DFT results

Ni4GeSi [P4mm]
functional: HSE06
ΔE$_{f}$: -0.4 eV atom⁻¹

Li$_{2}$MgZnH$_{6}$ [R3]
functional: MACE-MPA-0 (machine-learned potential)
ΔE$_{f}$: -0.2 eV atom⁻¹

CoNiAg [I4mm]
functional: PBEsol
ΔE$_{f}$: 0.2 eV atom⁻¹

LuLaO$_{2}$ [R-3m]
functional: r2SCAN+rVV10
ΔE$_{f}$: -3.2 eV atom⁻¹

LuIrCoIn [F-43m]
functional: SevenNet-l3i5 (machine-learned potential)
ΔE$_{f}$: -0.4 eV atom⁻¹

Cs$_{2}$AuCl [P4/mmm]
functional: r2SCAN
ΔE$_{f}$: -1.3 eV atom⁻¹

Ag2CdPbTe4 [I-42m]
functional: SevenNet-l3i5 (machine-learned potential)
ΔE$_{f}$: -0.2 eV atom⁻¹

Ta$_{3}$MoO$_{6}$ [R3]
functional: PBEsol
ΔE$_{f}$: -2.1 eV atom⁻¹

Mg$_{2}$La$_{2}$CuAgP$_{4}$ [Cm]
functional: PET-OMAD-S (machine-learned potential)
ΔE$_{f}$: -0.9 eV atom⁻¹

InPtAl$_{5}$ [P4/mmm]
functional: PBEsol
ΔE$_{f}$: -0.2 eV atom⁻¹

TiNbAl [P6$_{3}$/mmc]
functional: PBEsol
ΔE$_{f}$: -0.3 eV atom⁻¹

Na2AuAs [Cmcm]
functional: HSE06
remark: doubtful: it includes the strain energy of another functional's geometry
ΔE$_{f}$: -0.5 eV atom⁻¹

InGa$_{2}$Al$_{2}$Sb$_{5}$ [I-4m2]
functional: vdW-DF-C09
remark: doubtful: it includes the strain energy of another functional's geometry
ΔE$_{f}$: -0.1 eV atom⁻¹

La$_{3}$CaAu [Pm-3m]
functional: vdW-DF-cx
ΔE$_{f}$: 0.0 eV atom⁻¹

Ba$_{2}$Sr$_{2}$InGa$_{3}$Al$_{4}$ [I4mm]
functional: PBEsol
ΔE$_{f}$: -0.4 eV atom⁻¹

RhIn$_{2}$ [Fm-3m]
functional: OFR2
ΔE$_{f}$: -0.4 eV atom⁻¹

Rb2TlInBr4 [P2/m]
functional: LDA
remark: doubtful: it includes the strain energy of another functional's geometry
ΔE$_{f}$: -1.4 eV atom⁻¹

In$_{2}$GaAl$_{3}$Sb$_{6}$ [P-4m2]
functional: LDA
ΔE$_{f}$: -0.1 eV atom⁻¹

calcium stannate [R3c]
functional: PBEsol
ΔE$_{f}$: -2.3 eV atom⁻¹

Rb2AlF6 [P-3m1]
functional: LDA
ΔE$_{f}$: -3.1 eV atom⁻¹

VOsPt$_{2}$ [P4/mmm]
functional: optB88-vdW
remark: doubtful: it includes the strain energy of another functional's geometry
ΔE$_{f}$: -0.3 eV atom⁻¹

InAl$_{4}$NAs$_{4}$ [R3m]
functional: MS2
ΔE$_{f}$: -0.4 eV atom⁻¹

HfZrTiTe$_{6}$ [P312]
functional: rVV10
ΔE$_{f}$: -0.7 eV atom⁻¹

NbRuAs [F-43m]
functional: HSE06
ΔE$_{f}$: -0.7 eV atom⁻¹

W2VB4 [Immm]
functional: r2SCAN
ΔE$_{f}$: -0.5 eV atom⁻¹

AsSBr [P63mc]
functional: rMS-RPBEl
remark: doubtful: it includes the strain energy of another functional's geometry
ΔE$_{f}$: -0.1 eV atom⁻¹

SrZn$_{2}$GaSi [I4mm]
functional: PET-OMat-S (machine-learned potential)
ΔE$_{f}$: -0.4 eV atom⁻¹

TiPt$_{2}$Al [Fm-3m]
functional: PBEsol
ΔE$_{f}$: -0.9 eV atom⁻¹

K$_{2}$Li$_{2}$TiS$_{4}$ [C222]
functional: SCAN+rVV10
ΔE$_{f}$: -1.6 eV atom⁻¹

Rh$_{2}$AuAl [P4/mmm]
functional: PBEsol
ΔE$_{f}$: -0.4 eV atom⁻¹

La$_{3}$Ni$_{2}$Au [P4/mmm]
functional: BEEF-vdW
ΔE$_{f}$: -0.5 eV atom⁻¹

TaSi3Ge4 [Pm]
functional: PBEsol
ΔE$_{f}$: 0.4 eV atom⁻¹